Computed values

With r2SCAN, we obtain for B1 Cu1 Mg1 Rh2 (#123) (in the MgRh₂PtB lattice) a 300 K lattice-scattering resistivity in the basal plane of 50.28 μΩ·cm, a phonon-limited resistivity along the c axis at room temperature of 44.64 μΩ·cm, an electron-phonon coupling strength λ of 0.238 and an electron mean free path at room temperature of 12.91 nm.

With r2SCAN, we obtain for Mo2Si2C (P63/mmc) a 300 K lattice-scattering resistivity in the basal plane of 36.34 μΩ·cm, a phonon-limited resistivity along the c axis at room temperature of 70.88 μΩ·cm, an electron-phonon coupling strength λ of 1.019 and an electron mean free path at room temperature of 2.728 nm.